First-principles data

r2SCAN on an unrelaxed geometry taken from a crystal predicts that gaseous Fe(C8H7F3NOS)2 (C8H7F3NOS has SMILES Cc1nc(C=C([O-])C(F)(F)F)sc1C) (from the crystalline phase in C2/c with Z_prim = 4) has an energy of the S = 1 state relative to the S = 2 state of 96 kJ/mol and an energy of the S = 0 state relative to the S = 2 state of 191 kJ/mol.